| formula | symmetry | system | functional | remark | result |
|---|---|---|---|---|---|
| hydroxylated rutile SnO2(110), with 4.7 terminal OH and 4.7 bridging OH per nm² | - | inhibitor layer of (dimethylamino)trimethylsilane (bound by SiMe3(NMe2) + H* → SiC3H9* + C2H7N), 1.29 nm² cell | rev-vdW-DF2//r²SCAN+rVV10 | r2SCAN+rVV10 missed its lab check on layers' densities and losses; this layer may not form | reaction energy per added molecule (from 0 to 0.8 per nm²) -0.69 eV; reaction energy per added molecule (from 0.8 to 1.6 per nm²) -0.75 eV; reaction energy per added molecule (from 1.6 to 2.3 per nm²) -0.83 eV; reaction energy per added molecule (from 2.3 to 3.1 per nm²) 0.63 eV |
| amorphous-phase In₂O₃ | - | In atom (bonded to 5 O; 3.20 Å from the defect) at interstitial H (charge -1; as a hydroxyl; nearest metals In at 2.9 Å, In at 2.9 Å, In at 2.9 Å, In at 3.0 Å and In at 3.0 Å) | LAK on r²SCAN geometries | such values missed their lab check, which had only other elements; a learned potential made the glass; it may ionize in a larger cell; metals trap two of the electrons, and in HSE06 such forms are almost never as stable as charge +1; includes a lasting rearrangement of the glass | quadrupole coupling C_Q of ¹¹⁵In -137 MHz |
| Co_4 on clean RuO₂(110) | - | lowest form found, unreacted with the surface | r²SCAN+rVV10 | this method missed its lab check; the slab's magnetism may be an artefact; the reference is hcp Co, though this method puts fcc lower | energy per atom relative to the bulk metal 0.79 eV |
| CH₃CH₂CH₃ on the Si-terminated (111) surface of CoSi₂ | - | - | optB88-vdW//rev-vdW-DF2 | the same calculation in rev-vdW-DF2 missed its lab check on binding energies | harmonic free energy of adsorption at 10 Pa (200 °C) 0.71 eV; harmonic free energy of adsorption at 10 Pa (300 °C) 0.92 eV; harmonic free energy of adsorption at 10 Pa (400 °C) 1.13 eV |
| dimolybdenum carbide | Pbcn | - | r²SCAN | - | bulk modulus (uniform strain with no internal relaxation) 315 GPa |
| gas-phase reaction MoO2Br2 + cyclo[OSiH2OSiH2OSiH2] → MoO2(OSiH2OSiH2OSiH2Br)Br | - | second reactant: a molecular model of a siloxane ring of three Si; surface modeled: silica | transition-state theory with Eckart tunneling on ωB97M-V//ωB97X-D3(BJ) | not checked against measurements | log10 of the rate constant in cm³ molecule⁻¹ s⁻¹ (100 °C, high-pressure limit) -27.6; log10 of the rate constant in cm³ molecule⁻¹ s⁻¹ (200 °C, high-pressure limit) -25.0; log10 of the rate constant in cm³ molecule⁻¹ s⁻¹ (300 °C, high-pressure limit) -23.2; log10 of the rate constant in cm³ molecule⁻¹ s⁻¹ (400 °C, high-pressure limit) -22.0 |
| amorphous SiO2 with 1.4 free OH per nm² | - | etch step (*O)3Si(OH) + HF(g) + HF(g) → (*O)2SiF(OH) + *OH + HF(g) (HF breaking the Si-O back bond, with a second HF as the proton's relay), at the Si that starts bonded to O at 1.62, O at 1.64, O at 1.64 and O at 1.66 Å, whose 1.66 Å bond breaks, 1.45 nm² cell | rev-vdW-DF2//r²SCAN+rVV10 | r2SCAN+rVV10 missed its lab check on barriers; a higher saddle may lie on the way; one patch of a glass that a learned potential made; one site of one small amorphous model; other bonds change too; the surface is metastable, as it has a lower form | activation barrier (from the adsorbed state) 1.36 eV; transition-state energy (relative to the separated reactants) 0.11 eV; reverse barrier (from the adsorbed products) 2.58 eV |
| amorphous Al2O3 with 7.2 OH per nm² | - | MoO2Cl2 adsorbed on a full inhibitor layer of trichloro(propyl)silane (bound by Si(nPr)Cl3 + H* → SiC3H7Cl2* + HCl; 2.7 per nm²), less one molecule per cell,, 1.11 nm² cell | r²SCAN+rVV10 | one patch of a glass that a learned potential made; the slab has a lower form | shortest distance from the molecule's O to the surface's H 1.85 Å; shortest distance from the molecule's Mo to the surface's O 2.19 Å; height of the precursor's Mo above the undisturbed layer's top heavy atom -1.9 Å; net Bader charge of the adsorbed molecule -0.12 e |
| GaPt₂ | Pmma | r2SCAN structure, axes b < c < a | LAK | - | product ρλ of resistivity and mean free path (constant mean free path, along a) 58.0 ×10⁻¹⁶ Ω m²; product ρλ of resistivity and mean free path (constant mean free path, along b) 40.0 ×10⁻¹⁶ Ω m²; product ρλ of resistivity and mean free path (constant mean free path, along c) 78.0 ×10⁻¹⁶ Ω m²; product ρλ of resistivity and mean free path (constant mean free path, from the conductivity's mean over directions) 54.5 ×10⁻¹⁶ Ω m² |
| gas-phase abstraction CuCl + H → Cu + HCl | - | - | CCSD(T)//ωB97X-D3(BJ) | the same calculation in ωB97M-V missed its lab check on activation energies; a large T1 diagnostic; its basis overbinds saddles with such heavy atoms, so the barrier is probably too low | activation enthalpy at 298 K (from separated reactants, doublet path) -36.2 kJ/mol |
| N at the coherent interface of Cu(111) with two sheets of h-BN | - | one solute atom per 0.66 nm², matched at 1:1 surface cells, rotated by 0°, BN strained by 0.7% and 0.7% | rev-vdW-DF2 | the same calculation in r2SCAN missed its lab check; an idealized interface, with no sites tried inside the BN | Rice-Wang change in the work of separation per solute atom (negative if embrittling) (solute on the Cu fracture surface) 0.18 eV |
| gas-phase reaction Al(C2H5)F2 → Al(C2H5)F + F | - | - | rev-vdW-DF2//PBE0-D3(BJ) | not checked against measurements | reaction enthalpy at 298 K 658.0 kJ/mol |
| monoclinic hafnia | - | Cu interstitial (Cuᵢ), net spin 1 μB at charge +2 and 0 μB at charge +1 | HISS | the host also self-traps holes; such values missed their lab check | vertical emission energy if radiative (hole capture at charge +1) 0.94 eV; vertical photoionization energy (hole release from charge +2) 4.56 eV |
| SiH₂(OH)⁻ + OH channel of dissociative attachment to SiH₂(OH)₂ in the gas phase | - | - | B2GP-PLYP-D3(BJ)//ωB97X-D3(BJ) | not checked against measurements | thermochemical threshold energy at 0 K 4.52 eV |
| the gas-phase dissociation MoCl5(OH) → MoCl4(OH) + Cl | - | - | PBE0-D3(BJ)//ωB97X-D3(BJ) | not checked against measurements | bond dissociation energy at 0 K 1.28 eV |
| pseudomorphic silver on a bare TiN (100) surface | - | 2 monolayers | r²SCAN+rVV10 | - | work function 4.27 eV; shortest distance from the first layer to substrate N 2.39 Å; Bader charge per atom of the first layer -0.02 e; magnitude of the top layer's Hirshfeld spin moment per atom 0.00 μB; top layer's d-band centre relative to the Fermi level -4.37 eV |
| the gas-phase reaction InMe(OH)2 → InMe(OH) + OH | - | - | ωB97M(2)//PBE0-D3(BJ) | not checked against measurements | bond dissociation enthalpy at 298 K 372.0 kJ/mol |
| gaseous ZrEtCl | - | name: chloro(ethyl)zirconium | ωB97M-V//ωB97X-D3(BJ) | a ground state's spin is unsure | Zr 4d share of the orbital emptied by vertical ionization 47 %; Zr 5s share of the orbital emptied by vertical ionization 43 %; share of the orbital emptied by vertical ionization that lies outside the free atoms' occupied shells 5 %; root-mean-square radius of the orbital emptied by vertical ionization 1.8 Å |
| gas-phase reaction Al(CH3)2Br → Al(CH3)Br + CH3 | - | - | rev-vdW-DF2//PBE0-D3(BJ) | not checked against measurements | reaction enthalpy at 298 K 324.7 kJ/mol |
| gas-phase dissociative ionization e⁻ + InCl3(OMe2) → InCl2(OMe2)⁺ + Cl + 2 e⁻ | - | - | PBE0-D3(BJ)//ωB97X-D3(BJ) | not checked against measurements | thermochemical threshold energy at 0 K 10.83 eV |
| amorphous phase of In-Ga-Zn-O with 3:1:2 cation stoichiometry | - | O atom (bonded to 1 In and 3 Zn; 3.10 Å from the defect) at an O vacancy (charge 0; the missing O was bonded to 1 In, 1 Ga and 2 Zn; nearest metals Ga at 1.7 Å, In at 1.9 Å, Zn at 2.4 Å, Zn at 2.9 Å and Zn at 2.9 Å) | r²SCAN | such values missed their lab check; a learned potential made the glass; includes a lasting rearrangement of the glass | quadrupole coupling C_Q of ¹⁷O -2.02 MHz; field-gradient asymmetry η 0.60 |
| vacuum-separated HfO₂ (100) slab containing 6 cation planes and constructed from the non-centrosymmetric orthorhombic structure (space group Pca2_1) | - | polar axis c, 1×2 cell, bare, doped with 2 Gd for Hf and 1 O vacancy per 51 Å² cell, dopants in the outermost cation layer | r²SCAN+rVV10 | not checked against measurements; the doped film is only metastable | solution energy (taking up bixbyite Gd2O3 and giving off monoclinic HfO2) -0.018 eV per Gd; change on doping in the vacuum-level step (face near the dopants minus far face) -1.00 eV |
| gaseous FeS2 | - | name: iron disulfide | binary-encounter-Bethe (BEB) theory on Hartree-Fock orbitals with an ωB97M-V threshold | not checked against measurements; its ionization threshold is unsure; Hartree-Fock's electronic state may differ from DFT's; a ground state's spin is unsure; spin-contaminated | total electron-impact ionization cross section at 10 eV 0.0975 Å²; total electron-impact ionization cross section at 12 eV 0.808 Å²; total electron-impact ionization cross section at 15 eV 2.62 Å²; total electron-impact ionization cross section at 20 eV 5.11 Å²; total electron-impact ionization cross section at 30 eV 8.09 Å²; total electron-impact ionization cross section at 50 eV 10.1 Å² |
| gas-phase reaction SiH2(NHtBu)2 → SiH2(NHtBu) + NHtBu | - | - | a collision-limit estimate on PBE0-D3(BJ) | not checked against measurements | log10 of an upper bound on the high-pressure rate constant in s⁻¹ (200 °C) -23.0; log10 of an upper bound on the high-pressure rate constant in s⁻¹ (300 °C) -15.3; log10 of an upper bound on the high-pressure rate constant in s⁻¹ (400 °C) -9.9 |
| B at the Σ11 (113)[1-10] symmetric tilt grain boundary in fcc Ir | - | substituting on the most open Ir site, one solute atom per 0.86 nm² | r²SCAN | this method missed its lab check; the solute relaxes over 1 Å off that site | segregation energy from an interstitial site in bulk Ir (negative if bound) -0.03 eV |
| water attack in the aqueous phase that breaks the Si–Si bond of SiH₂-Si on a (100)-type edge of a ten-atom silicon cage passivated with hydrogen | - | 3 further explicit waters, in pure water, direct path with no adduct | ωB97M-V/C-PCM//B3LYP-D4 | this method missed its lab check; the change with temperature is unreliable; rough, as its top isn't a saddle | log10 of the Eyring rate per bond in s⁻¹ (80 °C, in pure water) -8.3; log10 of the Eyring rate per bond in s⁻¹ (160 °C, in pure water) -5.9 |
| amorphous phase of In-Ga-Zn-O with 2:1:3 cation stoichiometry | - | Zn atom (bonded to 4 O at 1.91 to 2.22 Å), defect-free, quenched sample 2 | HSE06 on r²SCAN geometries | such values missed their lab check; a learned potential made the glass | quadrupole coupling C_Q of ⁶⁷Zn 30.5 MHz |
| reaction SiH(NCO)(g) + e⁻ → SiH(g) + NCO⁻(g) | - | - | CCSD(T)//ωB97X-D3(BJ) | not checked against measurements | thermochemical threshold energy at 0 K 1.12 eV |
| Zr(CH3NCH2) adsorbed on Si-terminated ZrSi2(021) (axes c < a < b) | - | - | optB88-vdW//rev-vdW-DF2 | the same calculation in rev-vdW-DF2 missed its lab check | formation energy (against Zr(s), CH4(g), NH3(g) and H2(g)) 0.73 eV |
| SiF₂I₂* dissociation into SiF₂I* and I* on the Si-terminated C49-TiSi₂(021) surface (a < c < b) | - | - | optB88-vdW//rev-vdW-DF2 | not checked against measurements; a pose with a barely broken bond is lower | reaction energy (each species adsorbed separately) -1.36 eV |
| bare Cu(111) versus amorphous SiO2 with 4.1 OH per nm² | - | initial uptake of methoxo(methyl)bis(methylcyclopentadienyl)hafnium after the inhibitor butanethiol (100 Pa; a layer with a one-molecule gap in each cell wherever it stays), precursor at 10 Pa | transition-state theory on r²SCAN+rVV10 (no better than guessing on published processes) | this method missed its lab check on sticking probabilities; first steps on ideal surfaces, not a film's selectivity; one patch of a glass that a learned potential made; the reference surface relaxed to a lower form; the slab has a lower form; this approach missed its lab check on selectivity; uptake on Cu(111) is rough | log10 of the uptake rate on Cu(111) over that on SiO2 (150 °C) -37.8; log10 of the uptake rate on Cu(111) over that on SiO2 (250 °C) -31.7 |
| electron-impact dissociative attachment of GeCl₂I₂ gas forming GeClI₂ and Cl⁻ | - | - | CCSD(T)//ωB97X-D3(BJ) | not checked against measurements | thermochemical threshold energy at 0 K 0.08 eV |